With r2SCAN meta-GGA, we obtain for Sc2MgCu2 [C2/m] (no spin) a formation energy of -0.20 eV atom⁻¹.
With r²SCANh, we obtain for Mg7Al2O10 [P2/m] a formation energy of -3.07 eV atom⁻¹.
Calculations on Cs6 Rb1 Sb1 Te1 [P-6, hexagonal] with DFT (PBE) yield a formation energy of -0.47 eV atom⁻¹.
With r²SCAN+rVV10, we obtain for Cd1 F4 Tl2 [P-3m1, trigonal] a formation energy of -2.11 eV atom⁻¹.
Calculations on Cl6 K1 Li1 Pb1 [P-31c, trigonal] with r²SCAN+rVV10 yield a formation energy of -1.50 eV atom⁻¹.
With r2SCAN meta-GGA, we obtain for Zr2NiAs [P21/m] a formation energy of -0.79 eV atom⁻¹.
With r²SCAN+rVV10, we obtain for Nb1 Rb2 Se6 Ti1 [Cm, monoclinic] a formation energy of -1.17 eV atom⁻¹.
Calculations on Ga1 Li1 S4 Si1 [I-4, tetragonal] with HSEsol yield a formation energy of -0.99 eV atom⁻¹.
With r2SCAN meta-GGA, we obtain for Co1 O2 [Pbcn, orthorhombic] a formation energy of -1.10 eV atom⁻¹.
Experiment gives Cl6 Cs2 Th1 (P-3m1) a formation enthalpy of -508.7 kcal/mol (298 K, solution calorimetry). Calculations on Cl6 Cs2 Th1 [Fm-3m, cubic] with r²SCAN0 yield a formation energy of -2.53 eV atom⁻¹.
Calculations on Ag1 Cl5 Fe1 [C2/m, monoclinic] with r²SCAN+rVV10 yield a formation energy of -0.86 eV atom⁻¹.
With r²SCANh, we obtain for Ba2Hf3O8 [C2/m] a formation energy of -3.61 eV atom⁻¹.
With DFT (PBE), we obtain for ErScSb [P4/nmm] a formation energy of -0.84 eV atom⁻¹.
Calculations on Ta4B15 [P-6m2] with r2SCAN meta-GGA yield a formation energy of -0.35 eV atom⁻¹.
Calculations on Be1 Pt6 V1 [Fm-3m, cubic] with r2SCAN meta-GGA yield a formation energy of -0.41 eV atom⁻¹.
Calculations on C1 Mn2 U1 [P4/nmm, tetragonal] with r²SCAN+rVV10 yield a formation energy of 0.04 eV atom⁻¹.
Calculations on Au6 Eu1 Si3 [Cmmm, orthorhombic] with r2SCAN meta-GGA yield a formation energy of -0.30 eV atom⁻¹.
With DFT-LDA, we obtain for Fe4 Na1 S4 [Cmmm, orthorhombic] a formation energy of -0.71 eV atom⁻¹.
With r²SCAN+U, we obtain for Ag1 F6 K1 Ni1 [F-43m, cubic] a formation energy of -2.01 eV atom⁻¹.
With r2SCAN meta-GGA, we obtain for NaLiRu2O6 [R-3] a formation energy of -1.40 eV atom⁻¹.
Calculations on Cd1 Pd5 Sb1 [P4/mmm, tetragonal] with r2SCAN meta-GGA yield a formation energy of -0.40 eV atom⁻¹.
With r2SCAN meta-GGA, we obtain for Fe3 Mn6 Se10 [C222, orthorhombic] a formation energy of -0.70 eV atom⁻¹.
With r2SCAN meta-GGA, we obtain for Co2 Mn1 [P-3m1, trigonal] a formation energy of -0.04 eV atom⁻¹.
Calculations on Ag1 Cs1 F2 [P4/mmm, tetragonal] with r2SCAN meta-GGA yield a formation energy of -1.97 eV atom⁻¹.
With DFT (PBE), we obtain for F1 O1 V1 [P-6m2, hexagonal] a formation energy of -2.44 eV atom⁻¹.
With DFT (PBE), we obtain for Ga3S3Br2Cl [P21] a formation energy of -0.83 eV atom⁻¹.
Calculations on Ag1 Be1 F5 K1 [C2/c, monoclinic] with r2SCAN meta-GGA yield a formation energy of -2.58 eV atom⁻¹.
With r2SCAN meta-GGA, we obtain for Os6 V5 W5 [P1, triclinic] (nonmagnetic calculation) a formation energy of -0.16 eV atom⁻¹.
Calculations on BaZr(BO3)2 [C2/c] with r2SCAN meta-GGA yield a formation energy of -3.10 eV atom⁻¹.
Calculations on stannite Cu<sub>2</sub>MnSnSe<sub>4</sub> with HSE06 hybrid DFT yield a formation energy of -0.57 eV atom⁻¹.
Calculations on NaZnZr2F11 [C2/m] with r2SCAN meta-GGA yield a formation energy of -3.64 eV atom⁻¹.
Calculations on Au1 Sn1 Sr1 [P6<sub>3</sub>/mmc, hexagonal] with r2SCAN meta-GGA yield a formation energy of -0.76 eV atom⁻¹.